the Al(C2H5)Cl2* fragmentation step giving AlCl2* + C2H5* on an Al3Sc(111) slab with an Al/Sc mixed termination was studied in harmonic transition-state theory on optB88-vdW//rev-vdW-DF2 (remark: the same calculation in rev-vdW-DF2 missed its lab check on barriers), where its log10(kf/s⁻¹) at 200 °C equals 2.9, its log10(kf/s⁻¹) at 300 °C equals 4.4, its log10(kf/s⁻¹) at 400 °C equals 5.6, its log₁₀(k_−1/s⁻¹), reverse step, per site with θ = 1 for each reacting adsorbate, T = 300 °C equals 7.2 and its log10 of the reactive sticking coefficient at 300 °C equals 0.0.

One triplet O2 molecule in methyl-terminated OSG (SiCOH) with Me/Si = 1.0 (Si22C22O33H66 cell) (at rest in the lowest-energy site of one cell, centered 2.17 Å from the nearest atom of the pristine glass, shortest contact O–H 2.57 Å) was studied in r²SCAN+rVV10 (remark: the glass is a bond-switching model; the search can miss sites where the gas takes an electron or reacts), where its highest harmonic frequency from the guest-only partial Hessian equals 1630 cm^-1, its ω_harm of the guest (2nd highest mode, fixed host) equals 90 cm^-1, its 3rd highest harmonic frequency of the guest (host atoms fixed) equals 90 cm^-1, its harmonic wavenumber ν̃ of the 4th highest guest mode in a rigid glass matrix equals 80 cm^-1, its harmonic wavenumber ν̃ of the 5th highest guest mode in a rigid glass matrix equals 50 cm^-1 and its harmonic wavenumber ν̃ of the 6th highest guest mode in a rigid glass matrix equals 40 cm^-1.

Within r²SCAN-D4//ωB97X-D3(BJ), the gas-phase dissociative ionization e⁻ + AlMe3(NMe3) → AlMe2(NMe3)⁺ + CH3 + 2 e⁻ (remark: not checked against measurements) is found to have a minimum energy thermochemically required for the reaction at 0 K of 8.15 eV.

the reaction Ti(Cp)* + H* → Ti* + CpH* on Si-terminated C54-TiSi2(111) was studied in rev-vdW-DF2 (remark: this method puts whole depositions too far uphill), where its reaction energy for separately adsorbed reactants and products equals 2.13 eV.

an isolated slab with 2 metal-atom layers built from bulk ferroelectric Pca21 Hf0.5Zr0.5O2 in the (100) orientation (Ps along c, interleaved Hf and Zr atomic layers, double-sided H2O adsorption, 2 per side per 26 Å² cell) was studied in r²SCAN on r²SCAN+rVV10 geometries (remark: the same calculation in r2SCAN+rVV10 missed its lab check; rough, as the bare film leaves this phase), where its adsorption energy per H2O relative to the bare film (negative if favorable) equals -1.201 eV.

Within HSE06-D3(BJ)//r²SCAN+rVV10, H2 adsorbed on a full inhibitor layer of aniline (bound by aniline + OH* → C6H6N* + H2O; 4.5 per nm²) on amorphous Al2O3 surface bearing 7.2 OH groups per nm² (lateral cell area: 1.11 nm²) (remark: r2SCAN+rVV10 missed its lab check on layers' densities and losses; one patch of a glass that a learned potential made; the slab has a lower form) is found to have an energy of molecular adsorption, with negative values meaning bound of -0.07 eV.

An O atom (bonded to 3 In and 1 Ga; 3.16 Å from the defect) at interstitial H (charge +1; as a hydroxyl; nearest metals Ga at 2.5 Å, Ga at 2.6 Å, In at 2.6 Å, Ga at 2.9 Å and Zn at 3.1 Å) in InGaZnO4 (amorphous) was studied in LAK on r²SCAN geometries (remark: such values missed their lab check; a learned potential made the glass), where its C_Q (e²qQ/h) of ¹⁷O equals 3.36 MHz.

An O atom (bonded to 2 In, 1 Ga and 1 Zn; 2.70 Å from the defect) at an O vacancy (charge +2; the missing O was bonded to 3 In and 1 Ga; nearest metals In at 2.2 Å, In at 2.3 Å, In at 2.4 Å, Ga at 2.4 Å and In at 3.1 Å) in amorphous In-Ga-Zn oxide (In:Ga:Zn = 4:1:1) was studied in r2SCAN meta-GGA (remark: such values missed their lab check; a learned potential made the glass), where its C_Q (e²qQ/h) of ¹⁷O equals -2.43 MHz and its quadrupole asymmetry parameter η equals 0.10.

A C atom (bonded to 3 C) of intact adsorbed Pt(MeCp)Me3 on O-precovered Ru(0001) (0.25 ML, hcp sites, 2×2) (at a coverage of 0.99/nm²) was studied in r²SCAN+rVV10 (remark: partly dissociated, with a bond stretched by over 18%), where its smallest bond length d(C–C) equals 1.36 Å, its longest C–C bond length equals 1.49 Å and its height above the topmost non-hydrogen atom of the adsorbate-free surface equals 2.7 Å.

An O atom (bonded to H and P; donating an H bond to O; O-P 1.56 Å) of intact adsorbed BuPO3H2 on surface-hydroxylated m-HfO2(-111) (2.3 OH_t and 2.3 OH_br per nm²) (at a coverage of 0.76/nm²) was studied in r²SCAN on r²SCAN+rVV10 geometries (remark: at best metastable, as a reacted form is lower), where its ground-state Bader charge of O equals -1.49 e, its Bader charge of O with the core hole (hole charge included) equals -0.86 e and its adsorbate's uptake of Bader electrons in response to core ionisation (overstates the charge transfer) equals 0.15.

Within HSE06 hybrid DFT, hydrogen interstitial near the heterointerface of an amorphous HfO2 film on amorphous In3GaZn2O8 (site in a-HfO2 at 0.2 Å from interface no. 1, bound to 1 O in the +1 state and to 1 In plus 1 Zn in the -1 state) (remark: one site in one model; one charge is only metastable; this method missed its lab check) is found to have a +1/-1 trap level above the valence band edge of amorphous In3GaZn2O8 of 2.90 eV, an EC − Et (+1/-1, a-In3GaZn2O8) of -0.64 eV, a +1/-1 trap level above the valence band edge of amorphous HfO2 of 3.32 eV and an EC − Et (+1/-1, a-HfO2) of 2.23 eV.

antipolar orthorhombic (Pbca) ZrO2 with Y on 12.5% of the cation sites and F on 6.25% of the anion sites (stress-free, one quasi-random Zr28Y4O60F4 cell) was studied in HSE06 on r²SCAN+rVV10 geometries (remark: not checked against measurements), where its calculated energy band gap (counting any defect levels) equals 5.46 eV.

Within HSE06 on r²SCAN geometries, 3C-SiC:Te (F-43m, [Te] = 1.8×10²¹ cm⁻³, 3.7% of Si sites) (periodically repeated neutral impurity with -43m point symmetry, at the pure host's r2SCAN lattice constants, SOC not included) (remark: not checked against measurements; another form is close in energy, and other methods may prefer it) is found to have a Fermi level referenced to the CBM in the charged, jellium-compensated undoped cell with as many conduction electrons of 1.115 eV.

atomic N on the Al-terminated θ-CuAl2(001) surface (1.4 N atoms/nm², most stable site) was studied in BEEF-vdW on rescaled rev-vdW-DF2 geometries (remark: the same calculation in rev-vdW-DF2 missed its lab check on pure metals), where its energy change on dissociating gaseous NH3 into one N adatom and 3/2 H2(g) (negative if energy is released) equals -0.50 eV.

Within GGA-PBEsol, Nb at a substitutional site (NbCu) in Cu [Fm-3m, no. 225] (remark: this method missed its lab check) is found to have a ΔEf at a hydrostatic volume change ΔV/V0 = -1.5% of 126 meV, a ΔEf at a hydrostatic volume change ΔV/V0 = +1.5% of -118 meV, a change in defect formation energy at -2% biaxial strain in the (111) plane of 205 meV, a change in defect formation energy at +2% biaxial strain in the (111) plane of -207 meV, a change in defect formation energy at -1% strain under uniaxial stress along [100] of 10 meV and a change in defect formation energy at +1% strain under uniaxial stress along [100] of -18 meV.

the gas-phase dissociative electron attachment e⁻ + SiEt(OMe)2 → Si(OMe)2 + C2H5⁻ was studied in PBE0-D3(BJ)//ωB97X-D3(BJ) (remark: not checked against measurements), where its minimum energy thermochemically required for the reaction at 0 K equals 2.00 eV.

Within r2SCAN meta-GGA, Zn replacing C (ZnC) in 4H-SiC (4H structure, hexagonal C lattice site, charge-neutral, spin moment 2 μB) is found to have a Zn off-centering distance d_off of 0.07 Å.

Within PBEsol + Boltzmann transport, LiAg2Ge (lithium silver germanide) [Fm-3m, no. 225] (remark: the same calculation in r2SCAN missed its lab check) is found to have a carrier mean free path of the electrons at 295 K, as the ρλ product over the electron-phonon resistivity of 10.3 nm and a current-weighted electron mean free path at 295 K of 10.6 nm.

Within r2SCAN meta-GGA, SnS-structured monolayer GeS (at +2% biaxial strain, in a form with the cell's two metals shifted opposite ways, on the polar form's lattice) (remark: not checked against measurements) is found to have an energy relative to the polar phase of 237.53 meV per 4-atom cell.

Within r²SCAN with HSE06 band edges, Si replacing In (SiIn) in bixbyite In2O3 [Ia-3, no. 206] (Wyckoff 8a site, 6-fold coordinated by O, mean neighbour distance 2.18 Å) (remark: a further charge may be stable; this method missed its lab check) is found to have a highest stable charge state of 1 e and a lower end of the stable charge-state range of 0.00 e.

Si substituting for Ru at the Σ3 (112)[1-10] symmetric tilt grain boundary in CsCl-type RuAl (one solute atom per 0.87 nm²) was studied in RPBE (remark: not checked against measurements), where its segregation energy at the most stable site, relative to a substitutional site in bulk RuAl (negative = favorable segregation) equals -0.83 eV.

The reaction [C6H5N]H* + MoO2Cl2 → [C6H5N]MoO2Cl* + HCl at a full inhibitor layer of aniline (bound by aniline → C6H6N* + H*; 1.4 per nm²) on dehydrated amorphous SiO2 with 1.4 free OH groups per nm² and strained, exposed Si atoms (at a gas pressure of 10 Pa, in a 1.45 nm² simulation cell) was studied in transition-state theory on HSE06-D3(BJ)//r²SCAN+rVV10 (remark: not checked against measurements; one patch of a glass that a learned potential made; the slab has a lower form; with estimated vibrations), where its log10 of the net rate per site in s⁻¹ at 250 °C, for this reaction in the absence of competing ones equals -5.8, its log10 of the net rate per site in s⁻¹ at 400 °C, for this reaction in the absence of competing ones equals -4.8 and its log10 of the net rate per site in s⁻¹ at 550 °C, for this reaction in the absence of competing ones equals -4.1.

Within GGA-PBEsol, rhombohedral Ni3Se2 (at the r2SCAN equilibrium geometry) is found to have a ⟨vF⟩ of 3.93 ×10⁵ m/s.

Within r²SCAN+rVV10, tricarbonyl(trimethylenemethane)ruthenium adsorbed on a full inhibitor layer of trimethoxy(propyl)silane (bound by Si(nPr)(OMe)3 + H* → SiC5H13O2* + CH4O; 2.3 per nm²) on hydroxylated ZrO2(-111) in the monoclinic phase, with 4.5 bridging OH/nm² (lateral cell area: 1.33 nm²) is found to have a shortest distance from the molecule's O to an inhibitor's H of 2.54 Å, a vertical distance of the precursor's Ru above the undisturbed layer's highest heavy atom of 1.6 Å and a Bader charge of the adsorbate of -0.01 e.

Within transition-state theory with Eckart tunneling on r²SCAN-D4//ωB97X-D3(BJ), the gas-phase ligand-exchange reaction Pt(CH2CHCH2)2 + SiH2Cl2 → Pt(CH2CHCH2)Cl + SiH2ClCH2CHCH2 (remark: not checked against measurements) is found to have a log10 rate constant (cm3 molecule-1 s-1, 100 °C, high-P limit) of -26.2, a log10 rate constant (cm3 molecule-1 s-1, 200 °C, high-P limit) of -23.9, a log10 rate constant (cm3 molecule-1 s-1, 300 °C, high-P limit) of -22.4 and a log10 rate constant (cm3 molecule-1 s-1, 400 °C, high-P limit) of -21.3.

Within HSE06 hybrid DFT, O-for-N substitution in the TiN(001)/a-ZrO2/TiN(001) stack (excess O: 5.2 nm⁻²) (4.3 angstrom beneath interface no. 1 within the electrode, bonding partners 6 Ti, 8.6×10¹³ per square centimetre) (remark: one site in one model; not checked against measurements) is found to have a formation energy with EF at the electrode Fermi level, relative to O2 and N2 molecules of -1.44 eV.

The reaction SiMe3(NHSiMe3) → hmds* + H* (by N-H scission, with the H going to the surface's N; SiMe3(NHSiMe3) = hexamethyldisilazane) on bare TiN(100) (1.16 nm² cell, gas at 10 Pa) was studied in transition-state theory on rev-vdW-DF2//r²SCAN+rVV10 (remark: this method missed its lab check on sticking probabilities; the product can fall back, so it assumes a further step that takes 1 s; with estimated vibrations), where its log10 of the net rate per site in s⁻¹ at 150 °C, for this reaction in the absence of competing ones equals -12.7, its log10 of the net rate per site in s⁻¹ at 250 °C, for this reaction in the absence of competing ones equals -12.9, its log10 of the net rate per site in s⁻¹ at 350 °C, for this reaction in the absence of competing ones equals -13.0 and its log10 of the net rate per site in s⁻¹ at 450 °C, for this reaction in the absence of competing ones equals -13.0.

Within RPBE//rev-vdW-DF2, Cl atom transfer from adsorbed NbCl3 to the Si-terminated NbSi2(10-12) surface, leaving NbCl2* (remark: this method puts whole depositions too far uphill; the surface itself rearranges) is found to have a reaction energy for separately adsorbed reactants and products of 0.25 eV.

Within B2GP-PLYP-D3(BJ)//ωB97X-D3(BJ), gaseous PdBr⁺ (triplet, cation of: palladium monobromide) (remark: the singlet is spin-contaminated, so the true gap is probably about twice this) is found to have a ΔE(triplet → singlet) excluding zero-point energy of 0.10 eV.

a neutral K atom interacting with a neutral Zn atom in vacuum (state: lowest found, energy reference: free atoms) was studied in scalar-relativistic CCSD(T) (remark: not checked against measurements), where its interaction potential at an internuclear distance of 1.8 Å equals 6.059 eV, its interaction potential at an internuclear distance of 2 Å equals 3.723 eV, its interaction potential at an internuclear distance of 2.2 Å equals 2.255 eV, its interaction potential at an internuclear distance of 2.4 Å equals 1.335 eV, its interaction potential at an internuclear distance of 2.6 Å equals 0.759 eV and its interaction potential at an internuclear distance of 2.8 Å equals 0.407 eV.

the gas-phase dissociative ionization e⁻ + CH2NMe2 → MeN=CH2⁺ + CH3 + 2 e⁻ (parent molecule: dimethylaminomethyl radical) was studied in r²SCAN-D4//ωB97X-D3(BJ) (remark: not checked against measurements), where its minimum energy thermochemically required for the reaction at 0 K equals 9.58 eV.

One NH3 molecule in fluorosilicate glass (SiOF) with 7% F (modelled as Si36F8O68) (at one cell's bottleneck, in a ring of 8 Si and 8 O atoms, centred 2.28 Å from the nearest atom of the undisturbed glass, closest contact H to O 2.07 Å, at the transition state) was studied in r²SCAN+rVV10 (remark: the glass is a bond-switching model), where its net molecular charge (Bader) equals 0.04 e, its longest intramolecular bond length equals 1.021 Å, its largest shift in position of a host atom equals 0.39 Å and its E_strain (glass) equals 0.39 eV.